Simulation summary

copper nickel fluoride (CuNiF6) [R-3]
functional: r2SCAN+U
mean Bader charge (Cu): 1.80 e
mean Bader charge (Ni): 1.93 e
mean Bader charge (F): -0.62 e

palladium copper antimonide (Pd5CuSb) [P4/mmm]
functional: r2SCAN meta-GGA
mean Bader charge (Pd): -0.20 e
mean Bader charge (Cu): 0.30 e
mean Bader charge (Sb): 0.71 e

intermetallic V3Ni2Rh3 [Immm]
functional: r2SCAN meta-GGA
mean Bader charge (V): 1.14 e
mean Bader charge (Ni): -0.32 e
mean Bader charge (Rh): -0.93 e

potassium cerium cadmium oxide (K2CeCdO4) [P2/m]
functional: r2SCAN meta-GGA
mean Bader charge (K): 0.82 e
mean Bader charge (Ce): 2.28 e
mean Bader charge (Cd): 1.23 e
mean Bader charge (O): -1.28 e

KLi4Ag3F12 [Im-3]
functional: r2SCAN meta-GGA
mean Bader charge (K): 0.89 e
mean Bader charge (Li): 0.92 e
mean Bader charge (Ag): 1.33 e
mean Bader charge (F): -0.71 e

gadolinium cobalt boride (GdCo4B4) [P42/nmc]
functional: r2SCAN meta-GGA
mean Bader charge (Gd): 1.62 e
mean Bader charge (Co): 0.03 e
mean Bader charge (B): -0.43 e

rubidium hexafluoromanganate(IV) [Fm-3m]
functional: r2SCAN+U
mean Bader charge (Rb): 0.93 e
mean Bader charge (Mn): 2.25 e
mean Bader charge (F): -0.68 e

intermetallic SrIn2Ga [P4/nmm]
functional: r2SCAN meta-GGA
mean Bader charge (Sr): 1.34 e
mean Bader charge (In): -0.31 e
mean Bader charge (Ga): -0.71 e

indium bismuth antimonide (In12Bi3Sb) [P4/mmm]
functional: r2SCAN+rVV10
mean Bader charge (In): 0.12 e
mean Bader charge (Bi): -0.29 e
mean Bader charge (Sb): -0.52 e

sodium lithium rhodium chloride (NaLiRhCl6) [P-31c]
functional: r2SCAN meta-GGA
mean Bader charge (Na): 0.89 e
mean Bader charge (Li): 0.91 e
mean Bader charge (Rh): 1.17 e
mean Bader charge (Cl): -0.50 e

lanthanum iron palladium germanide (La3Fe2Pd2Ge4) [Immm]
functional: r2SCAN meta-GGA
mean Bader charge (La): 1.58 e
mean Bader charge (Fe): 0.15 e
mean Bader charge (Pd): -0.90 e
mean Bader charge (Ge): -0.80 e

lanthanum iron rhodium arsenide (La2FeRh3As4) [P-4m2]
functional: r2SCAN meta-GGA
mean Bader charge (La): 1.59 e
mean Bader charge (Fe): 0.45 e
mean Bader charge (Rh): -0.57 e
mean Bader charge (As): -0.48 e

Pd6GeSi2 [P-62m]
functional: r2SCAN meta-GGA
mean Bader charge (Pd): -0.33 e
mean Bader charge (Ge): 0.43 e
mean Bader charge (Si): 0.78 e

strontium lead chromium chloride (SrPb2CrCl8) [P2/m]
functional: r2SCAN+U+rVV10
mean Bader charge (Sr): 1.64 e
mean Bader charge (Pb): 1.34 e
mean Bader charge (Cr): 1.42 e
mean Bader charge (Cl): -0.72 e

Ti2ReHg [P4/mmm]
functional: r2SCAN meta-GGA
mean Bader charge (Ti): 1.35 e
mean Bader charge (Re): -1.62 e
mean Bader charge (Hg): -1.09 e

intermetallic Mg4In15Sn [P4/mmm]
functional: r2SCAN meta-GGA
mean Bader charge (Mg): 1.43 e
mean Bader charge (In): -0.38 e
mean Bader charge (Sn): -0.10 e

Ba3Sc2H2O5 [I4/mmm]
functional: r2SCAN meta-GGA
mean Bader charge (Ba): 1.50 e
mean Bader charge (Sc): 2.03 e
mean Bader charge (O): -1.42 e
mean Bader charge (H): -0.74 e

MgGaCrO4 [P4122]
functional: r2SCAN+U
mean Bader charge (Mg): 1.75 e
mean Bader charge (Ga): 1.98 e
mean Bader charge (Cr): 1.86 e
mean Bader charge (O): -1.40 e

Zr2ON2 [C2]
functional: r2SCAN meta-GGA
mean Bader charge (Zr): 2.45 e
mean Bader charge (O): -1.40 e
mean Bader charge (N): -1.75 e

intermetallic ScFe2In [Pmma]
functional: r2SCAN meta-GGA
mean Bader charge (Sc): 1.48 e
mean Bader charge (Fe): -0.39 e
mean Bader charge (In): -0.69 e

barium gallium nitride (BaGaN) [C2/m]
functional: r2SCAN meta-GGA
mean Bader charge (Ba): 1.32 e
mean Bader charge (Ga): -0.58 e
mean Bader charge (N): -0.74 e

CdRb2P2S6 [P21/c]
functional: r2SCAN+rVV10
mean Bader charge (Rb): 0.85 e
mean Bader charge (Cd): 1.00 e
mean Bader charge (P): 1.35 e
mean Bader charge (S): -0.90 e

PaRbAs2O6 [R-3]
functional: r2SCAN meta-GGA
mean Bader charge (Rb): 0.87 e
mean Bader charge (Pa): 3.08 e
mean Bader charge (As): 1.75 e
mean Bader charge (O): -1.24 e

AcKTeSe [R3m]
functional: r2SCAN+rVV10
mean Bader charge (K): 0.80 e
mean Bader charge (Ac): 1.96 e
mean Bader charge (Te): -1.35 e
mean Bader charge (Se): -1.41 e

SnLa4PSe2 [P2/m]
functional: r2SCAN+rVV10
mean Bader charge (La): 1.60 e
mean Bader charge (Sn): -1.73 e
mean Bader charge (P): -1.82 e
mean Bader charge (Se): -1.42 e

AcBN2 [P-1]
functional: r2SCAN meta-GGA
mean Bader charge (Ac): 2.10 e
mean Bader charge (B): 2.20 e
mean Bader charge (N): -2.15 e

LuRhGe [Pnma]
functional: r2SCAN meta-GGA
mean Bader charge (Lu): 1.65 e
mean Bader charge (Rh): -1.10 e
mean Bader charge (Ge): -0.55 e

intermetallic Ni4RhPt4 [I4/mmm]
functional: r2SCAN meta-GGA
mean Bader charge (Ni): 0.37 e
mean Bader charge (Rh): 0.01 e
mean Bader charge (Pt): -0.37 e

TaNi3 [P21/m]
functional: r2SCAN meta-GGA
mean Bader charge (Ta): 1.35 e
mean Bader charge (Ni): -0.45 e

RbPa2SbS8 [Cm]
functional: r2SCAN+rVV10
mean Bader charge (Rb): 0.82 e
mean Bader charge (Pa): 2.33 e
mean Bader charge (Sb): 1.26 e
mean Bader charge (S): -0.84 e

Cu2Yb3O4Br2 [I4/mmm]
functional: r2SCAN+rVV10
mean Bader charge (Yb): 1.75 e
mean Bader charge (Cu): 0.80 e
mean Bader charge (O): -1.32 e
mean Bader charge (Br): -0.77 e

LiMg3P3O11 [Pnma]
functional: r2SCAN meta-GGA
mean Bader charge (Li): 0.91 e
mean Bader charge (Mg): 1.78 e
mean Bader charge (P): 3.89 e
mean Bader charge (O): -1.63 e